MgScRuCu (F-43m)
functional: MACE-MPA-0 (machine-learned potential)
longitudinal sound velocity v_l (polycrystalline): 5.230 km s⁻¹
transverse acoustic velocity v_T in polycrystalline form: 2.563 km s⁻¹
elastic Debye temperature θ_D: 340.2 K

CsBrF6 (R-3m), +0.75% (11-20) biaxial strain
functional: LDA
lowest optical phonon frequency at Γ (imaginary shown as negative): 51.90 cm⁻¹

Ti2TaGe3 (P2/m)
functional: PBEsol
lowest optical phonon frequency at Γ (imaginary shown as negative): 28.88 cm⁻¹

Rh2InSn (P4/mmm)
functional: PET-OMAD-S (machine-learned potential)
formation enthalpy: -0.4 eV/atom

TaIrAl (I4mm)
functional: r2SCAN+D3(BJ)
calculated E_g: 0.0 eV

Ba3MoO6 (C2/m), -0.75% biaxial strain in the (001) plane
functional: r²SCAN
unit-cell edge length a: 10.43 angstrom
b lattice parameter: 6.045 angstrom
c-axis lattice parameter: 6.332 angstrom
ρ_calc: 5.980 g/cm^3
avg. NN distance r_NN: 2.141 angstrom
shortest center-to-vertex distance in the O coordination polyhedron: 1.929 angstrom

MnAu4 (C2/m)
functional: HSE06
remark: not the ground state
N(E) within ~0.4 eV of E_F: 0.259 states/eV per atom
largest atomic spin magnetic moment: 4.587 μ_B
experiment: MnAu4 (I4/m): ordered moment = 4.15 μB (for Mn, ordered alloy)

MgCd2Se2Te (Cm)
functional: WC
remark: doubtful: it includes the strain energy of another functional's geometry
formation enthalpy: -0.7 eV/atom

Ca2AuPd (P4/mmm)
functional: rev-vdW-DF2
lowest optical phonon frequency at Γ (imaginary shown as negative): 38.67 cm⁻¹

Ga5NPAs3 (Cm)
functional: PBEsol
V/N: 19 Å³ per atom

HgPb3S4 (P-43m)
functional: N12-SX
remark: doubtful: the cell and its end members may not have kept one structure
energy relative to the composition-weighted average of HgS and PbS in their F-43m forms: 28.76 meV per atom

Mo2C (R-3m)
functional: HSE06
formation enthalpy: -0.1 eV/atom
experiment: Mo2C (β, hexagonal, P63/mmc): formation enthalpy = -46 kJ/mol (298 K)